Simulation summary

dhcp Pd, (0001) facet, thickness t = 11.3 Å by GGA-PBE → electronic density of states near the Fermi level (within about 0.2 eV) 2.190 states/eV per atom
Nb, (001) facet, thickness t = 14.7 Å by r²SCAN+SOC → electronic density of states near the Fermi level (within about 0.2 eV) 1.058 states/eV per atom
AlCo2Ni [#139], (100) facet, thickness t = 7.1 Å by GGA-PBEsol → electronic density of states near the Fermi level (within about 0.2 eV) 1.368 states/eV per atom, spin polarization near the Fermi level -65.71 %, maximum atom-resolved spin moment 1.468 μB
Cu2IN [#5], (100) facet, thickness t = 7.0 Å by GGA-PBEsol → electronic density of states near the Fermi level (within about 0.2 eV) 0.507 states/eV per atom
HfV3 [#65], (100) facet, thickness t = 9.2 Å by GGA-PBE → electronic density of states near the Fermi level (within about 0.2 eV) 1.327 states/eV per atom
NaCl-type CHf by WC → electronic density of states near the Fermi level (within about 0.2 eV) 0.144 states/eV per atom
S2Se2SnTa [#6], atomically thin sheet, 2L by GGA-PBEsol → electronic density of states near the Fermi level (within about 0.2 eV) 0.399 states/eV per atom
In, (001)-oriented film, ca. 7 Å thick, outermost indium exchanged for silver by GGA-PBE → electronic density of states near the Fermi level (within about 0.2 eV) 0.308 states/eV per atom
CoNi4Si10 [C2/m], (001) surface, 8.1 Å film by GGA-PBE → electronic density of states near the Fermi level (within about 0.2 eV) 0.392 states/eV per atom
AlRu3 [#71] by GGA-PBEsol → electronic density of states near the Fermi level (within about 0.2 eV) 0.910 states/eV per atom, mean Fermi speed 3.220 10⁵ m/s
Nb3O8Ti [#65], (010) facet, thickness t = 10.4 Å by r²SCAN → electronic density of states near the Fermi level (within about 0.2 eV) 0.550 states/eV per atom
CuAu-type NiPt, (110) facet, thickness t = 9.6 Å by DFT-LDA → electronic density of states near the Fermi level (within about 0.2 eV) 1.700 states/eV per atom, spin polarization near the Fermi level -55.29 %, maximum atom-resolved spin moment 0.829 μB
ordered W0.5Mo0.5 [#65], (010) facet, thickness t = 6.7 Å by DFT-LDA → electronic density of states near the Fermi level (within about 0.2 eV) 0.911 states/eV per atom
CoFe [#221], (110) facet, thickness t = 9.9 Å by GGA-PBEsol → electronic density of states near the Fermi level (within about 0.2 eV) 0.669 states/eV per atom, spin polarization near the Fermi level -56.41 %, maximum atom-resolved spin moment 2.834 μB
Au3Cr [#221], (111) facet, thickness t = 9.3 Å by DFT-LDA (remark: doubtful) → electronic density of states near the Fermi level (within about 0.2 eV) 0.707 states/eV per atom
PdTe2, (10-10)-oriented film, slab thickness of about 11 Å by GGA-PBEsol (remark: doubtful) → electronic density of states near the Fermi level (within about 0.2 eV) 0.330 states/eV per atom
Ag, (0001)-oriented film, ca. 7 Å thick, outermost silver exchanged for gold by GGA-PBEsol → electronic density of states near the Fermi level (within about 0.2 eV) 0.302 states/eV per atom
MoP [#187], (11-20) facet, thickness t = 9.6 Å by r²SCAN → electronic density of states near the Fermi level (within about 0.2 eV) 0.830 states/eV per atom
orthorhombic GePd by GGA-PBEsol → electronic density of states near the Fermi level (within about 0.2 eV) 0.289 states/eV per atom
ordered HgS0.5Te0.5 [#160] by DFT-LDA → electronic density of states near the Fermi level (within about 0.2 eV) 0.087 states/eV per atom
AgO4Sr2 [#139], (001) facet, thickness t = 18.7 Å by WC (remark: doubtful) → electronic density of states near the Fermi level (within about 0.2 eV) 0.179 states/eV per atom
fcc Co, (001) facet, thickness t = 5.2 Å by PW91 → electronic density of states near the Fermi level (within about 0.2 eV) 1.452 states/eV per atom, spin polarization near the Fermi level -79.06 %, maximum atom-resolved spin moment 1.852 μB
CuO2Sn [#99], atomically thin sheet, 2L by PBE+D3 (remark: doubtful) → electronic density of states near the Fermi level (within about 0.2 eV) 0.261 states/eV per atom
NbSi2, (0001)-oriented film, slab thickness of about 9 Å by GGA-PBE → electronic density of states near the Fermi level (within about 0.2 eV) 0.766 states/eV per atom
CNV2 [#123] by DFT-LDA → electronic density of states near the Fermi level (within about 0.2 eV) 0.610 states/eV per atom, mean Fermi speed 4.798 10⁵ m/s
ZrTiN [Pmn21], (100) surface, 4.8 Å film by GGA-PBEsol → electronic density of states near the Fermi level (within about 0.2 eV) 1.018 states/eV per atom
Cu3Pt [#12] by DFT-LDA → electronic density of states near the Fermi level (within about 0.2 eV) 0.358 states/eV per atom, mean Fermi speed 6.771 10⁵ m/s
CaF2-type CoSi2 by GGA-PBE → electronic density of states near the Fermi level (within about 0.2 eV) 0.334 states/eV per atom, mean Fermi speed 7.575 10⁵ m/s
MoN2Ti3 [#44], (010) facet, thickness t = 8.3 Å by GGA-PBEsol → electronic density of states near the Fermi level (within about 0.2 eV) 0.867 states/eV per atom
Ge2Ta [#180], (0001) facet, thickness t = 11.2 Å by GGA-PBEsol → electronic density of states near the Fermi level (within about 0.2 eV) 0.711 states/eV per atom
TaNbAsP [Imm2], (100) surface, 5.0 Å film by revPBE → electronic density of states near the Fermi level (within about 0.2 eV) 0.688 states/eV per atom
TiTaC2 [R-3m], (11-20) surface, 6.2 Å film by WC → electronic density of states near the Fermi level (within about 0.2 eV) 0.600 states/eV per atom